Ga5AlP6 (Cm), uniaxial strain ε = -2% along [010] by GFN1-xTB (tight binding) -> strain energy Es 2.964 meV atom⁻¹, uniaxial stress (+ tensile, − compressive) -2.175 GPa
TiSe2O6 (P21/c), +1.5% biaxial strain in the (100) plane by r2SCAN+D3(BJ)-ATM -> strain energy Es 1.359 meV atom⁻¹, average in-plane stress (σxx + σyy)/2 (tensile > 0) 1.000 GPa
Cd8SSeTe6 (Pmm2), biaxially strained by +1% in the (100) plane by PET-OMAD-S (machine-learned potential) -> strain energy Es 1.317 meV atom⁻¹, average in-plane stress (σxx + σyy)/2 (tensile > 0) 0.675 GPa
α-quartz-type GaAsO4 (P3121), uniaxial strain ε = -2.4% along [11-20] by SevenNet-0 (machine-learned potential) -> strain energy Es 1.148 meV atom⁻¹, uniaxial stress (+ tensile, − compressive) -1.064 GPa
Hg5Zn3S7Se (P3m1), biaxially strained by -1% in the (11-20) plane by PET-MAD-S 1.6 (machine-learned potential) -> strain energy Es 1.261 meV atom⁻¹, average in-plane stress (σxx + σyy)/2 (tensile > 0) -0.843 GPa
CuAlTi2O6 (R3), biaxially strained by +2.4% in the (0001) plane, cell otherwise fixed by rigid-ion Morse (force field) -> strain energy Es 15.74 meV atom⁻¹, average in-plane stress (σxx + σyy)/2 (tensile > 0) 10.41 GPa
In3GaO6 (R3), biaxially strained by -2.4% in the (0001) plane by PBEsol -> strain energy Es 15.85 meV atom⁻¹, average in-plane stress (σxx + σyy)/2 (tensile > 0) -8.695 GPa
NaYAsBr (R3m), biaxially strained by -1% in the (0001) plane by LDA -> strain energy Es 1.378 meV atom⁻¹, average in-plane stress (σxx + σyy)/2 (tensile > 0) -0.883 GPa
Na2CaNI (P4/mmm), uniaxial strain ε = -3% along [100] by PBEsol (remark: doubtful: it includes the strain energy of another functional's geometry) -> strain energy Es -0.568 meV atom⁻¹
Pb4S3Se (Cmmm), biaxially strained by -1.5% in the (001) plane by PBE -> strain energy Es 3.914 meV atom⁻¹, average in-plane stress (σxx + σyy)/2 (tensile > 0) -1.534 GPa
Ga8P7As (F-43m), biaxially strained by +2.25% in the (111) plane, cell otherwise fixed by PET-OMat-S (machine-learned potential) -> strain energy Es 11.78 meV atom⁻¹, average in-plane stress (σxx + σyy)/2 (tensile > 0) 3.742 GPa
CsMnI3 (P63/mmc), biaxially strained by -2.4% in the (0001) plane by CHGNet 0.3.0 (machine-learned potential) -> strain energy Es 2.632 meV atom⁻¹, average in-plane stress (σxx + σyy)/2 (tensile > 0) -0.446 GPa